Calculated properties

orthorhombic VCoSi [Pnma], (001)-plane biaxial strain: +3% | PW91 (remark: doubtful: the average over energy may be far from the value at the Fermi level itself, and can even change the other way) | mean density of states in a window of roughly ±0.4 eV centred on EF: 0.805 states/eV per atom
Nb3CN2 [P-3m1] | DFT-PBEsol | mean density of states in a window of roughly ±0.2 eV centred on EF: 0.448 states/eV per atom
rhombohedral InGaPSb [R3m] | PET-OMat-S (machine-learned potential) | E_f: -0.20 eV/atom
NiAs-type IrSn | PW91 (remark: without LO-TO splitting) | ω_max(Γ): 171 cm-1
trigonal Cd2AsBr [P3m1], (0001)-plane biaxial strain: +0.5% | MACE-MPA-0+D3(BJ) (machine-learned potential) | total energy per atom referenced to zero strain: 0.354 meV atom⁻¹ | half-trace of the in-plane stress tensor (compression negative): 0.357 GPa
hexagonal Co2AgTi [P-6m2] | optB88-vdW (remark: doubtful: it includes the strain energy of another functional's geometry) | E_f: 0.14 eV/atom
BaSrZrTiO6 [Pmm2], -2.4% uniaxial strain along [001], other dimensions held | rigid-ion Morse (force field) (remark: doubtful) | total energy per atom referenced to zero strain: 8.072 meV atom⁻¹ | uniaxial tensile stress (negative in compression): -8.185 GPa
orthorhombic CaSrZr2O6 [Cmmm] | MS2 | hole eff. mass (directional harmonic avg.): 1.272 mₑ